SOGGA11 gives CrVZrN$_3$ in P3m1, no. 156 an E$_f$ of -1.1 eV atom⁻¹.

MACE-MPA-0 (machine-learned potential) predicts that WMoS$_2$Te$_2$ in R3m, no. 160 (remark: doubtful: it includes the strain energy of another functional's geometry) has an E$_f$ of -0.4 eV atom⁻¹.

MACE-MPA-0 (machine-learned potential) gives Sn$_2$Ge$_3$O$_8$ in C2/m, no. 12 an E$_f$ of -1.7 eV atom⁻¹.

PET-OMat-S (machine-learned potential) predicts that CsRbPtCl$_4$Br$_2$ in I-4m2, no. 119 has an E$_f$ of -1.4 eV atom⁻¹.

rSCAN gives Rb$_2$MgIBr$_3$ in Immm, no. 71 (remark: doubtful: it includes the strain energy of another functional's geometry) an E$_f$ of -1.8 eV atom⁻¹.

rVV10 gives V3ReS6Se2 in Imm2 an E$_f$ of -0.8 eV atom⁻¹.

PET-MAD-S 1.6 (machine-learned potential) gives Pb$_2$Sn$_4$CdHgTe$_8$ in Fmmm, no. 69 an E$_f$ of -0.3 eV atom⁻¹.

DFT-r2SCAN gives TiFe$_2$CoNi in P4mm, no. 99 (remark: doubtful: it includes the strain energy of another functional's geometry) an E$_f$ of -0.1 eV atom⁻¹.

SevenNet-0 (machine-learned potential) predicts that Ta$_2$Ru$_4$NiRh in P4/mmm, no. 123 has an E$_f$ of -0.3 eV atom⁻¹.

DFT-r2SCAN gives NbMo in C2/m, no. 12 an E$_f$ of -0.1 eV atom⁻¹.

optB86b-vdW gives Mo2IrCo2Pt3 in Pmm2 (remark: doubtful: it includes the strain energy of another functional's geometry) an E$_f$ of -0.2 eV atom⁻¹.

N12 predicts that barium antimonate in C2/c, no. 15 (remark: doubtful: it includes the strain energy of another functional's geometry) has an E$_f$ of -1.9 eV atom⁻¹.

vdW-DF2 predicts that C26H10N4Se4 in P-1 (remark: doubtful: it includes the strain energy of another functional's geometry) has an E$_f$ of 0.1 eV atom⁻¹.

RPA@PBEsol gives Mn$_5$Co in Pmmm, no. 47 (remark: doubtful: it includes the strain energy of another functional's geometry) an E$_f$ of 0.1 eV atom⁻¹.

DFT-PBEsol gives SnGe$_3$O$_4$ in R-3m, no. 166 an E$_f$ of -1.0 eV atom⁻¹.

DFT-HSE06 predicts that rubidium lithium molybdate in P6$_3$, no. 173 has an E$_f$ of -2.2 eV atom⁻¹.

DFT-r2SCAN predicts that Cu$_3$AuS$_2$ in R32, no. 155 has an E$_f$ of -0.2 eV atom⁻¹.

DFT-r2SCAN gives ScTi$_4$In$_5$ in P4/mmm, no. 123 (remark: doubtful: it includes the strain energy of another functional's geometry) an E$_f$ of -0.3 eV atom⁻¹.

r2SCAN+rVV10 gives NbSnS$_4$ in C2/m, no. 12 (remark: doubtful: it includes the strain energy of another functional's geometry) an E$_f$ of -0.8 eV atom⁻¹.

DFT-r2SCAN predicts that CdCoOS in P4/nmm, no. 129 has an E$_f$ of -0.7 eV atom⁻¹.

PET-MAD-S 1.6 (machine-learned potential) gives tantalum carbide in P6$_3$/mmc, no. 194 (initialized in the NiAs-type phase) an E$_f$ of -0.4 eV atom⁻¹. When TaC (Fm-3m) is measured, the formation enthalpy is -144.1 kJ/mol (298 K).

DFT (LDA) predicts that PbSbF5 in Cc (remark: doubtful: it includes the strain energy of another functional's geometry) has an E$_f$ of -2.5 eV atom⁻¹.

DFT-PBEsol gives Hf$_4$N$_2$O$_5$ in I4cm, no. 108 (remark: doubtful: two programs disagree under PBEsol) an E$_f$ of -3.0 eV atom⁻¹.

DFT-r2SCAN predicts that Ca$_4$Cu$_3$Zn in Pmm2, no. 25 has an E$_f$ of -0.1 eV atom⁻¹.